{"formula": "Ti4NbN4", "sg": "I4/m", "case": "(100) facet, t_film = 13.3 Å", "xc": "PET-OMat-S (machine-learned potential)", "surface energy [J/m2]": 2.20}
{"formula": "Mg2Cd3STe4", "sg": "R3m", "case": "(11-20) facet, t_film = 8.9 Å", "xc": "vdW-DF-cx", "remark": "doubtful: it includes the strain energy of another functional's geometry", "surface energy [J/m2]": 0.40}
{"formula": "CsCl2", "sg": "I4/mmm", "case": "(110) facet, t_film = 10.0 Å", "xc": "r2SCAN", "surface energy [J/m2]": 0.10}
{"formula": "FeCo2Pt", "sg": "I-4m2", "case": "(100) facet, t_film = 7.2 Å", "xc": "PBEsol", "surface energy [J/m2]": 2.70}
{"formula": "KLuO2", "sg": "P63/mmc", "case": "(11-20) facet, t_film = 8.4 Å", "xc": "r2SCAN", "surface energy [J/m2]": 1.24}
{"formula": "SrH4N2", "sg": "I41/amd", "case": "(110) surface, 7.7 Å film", "xc": "HSE06", "surface energy [J/m2]": 0.30}
{"formula": "WAlN2", "sg": "P3m1", "case": "(11-20) surface, 7.5 Å film", "xc": "r2SCAN+D3(BJ)", "surface energy [J/m2]": 2.08}
{"formula": "Sr2NbO4", "sg": "I4/mmm", "case": "(100) facet, t_film = 6.0 Å", "xc": "HSEsol", "remark": "doubtful: it includes the strain energy of another functional's geometry", "surface energy [J/m2]": 1.07}
{"formula": "Mn8N", "sg": "Fm-3m", "case": "(111) facet, t_film = 4.1 Å", "xc": "PET-OMat-S (machine-learned potential)", "surface energy [J/m2]": 2.53}
{"formula": "ordered AlP0.5Sb0.5", "sg": "R3m", "case": "(11-20) facet, t_film = 8.2 Å", "xc": "r2SCAN+D3(BJ)-ATM+SOC", "remark": "doubtful: it includes the strain energy of another functional's geometry", "surface energy [J/m2]": 0.75}
{"formula": "Ag3AsS4", "sg": "Pmn21", "case": "(100) facet, t_film = 3.9 Å", "xc": "r2SCAN+D3(BJ)-ATM", "surface energy [J/m2]": 0.55}
{"formula": "Ir", "sg": "R-3m", "case": "(10-11) facet, t_film = 11.7 Å", "xc": "WC", "remark": "doubtful: it includes the strain energy of another functional's geometry", "surface energy [J/m2]": 2.75}